* CdSnGe2O4 (space group Cm): rev-vdW-DF2 mean electron effective mass 0.40 m_e
* BaSrHf2O6 (space group P4/mmm): DFT (PBEsol) mean electron effective mass 0.45 m_e
* ordered Ga0.5Al0.5N (space group P3m1), +3% (0001) biaxial strain, out-of-plane dimension fixed: DFT (PBEsol) mean electron effective mass 0.21 m_e
* CsCuF2 (space group R-3m): mBJ (remark: doubtful) mean electron effective mass 0.55 m_e
* wurtzite aluminium nitride: r2SCAN+D4 mean electron effective mass 0.31 m_e
* alpha-trisilicon tetranitride, +2.4% uniaxial deformation along [0001]: DFT (LDA) mean electron effective mass 0.76 m_e; vs measured: Si3N4 (amorphous): electron mass 0.5 m_e (film, approximate value)
* Bi2OSI2 (space group P-4m2): PBE+D3(BJ) mean electron effective mass 0.21 m_e
* Ga4TeSeS2 (space group P3m1), +0.8% biaxial strain in the (0001) plane: PBE+D3(BJ) (remark: doubtful: the gap is so narrow that the bands may be inverted) mean electron effective mass 0.13 m_e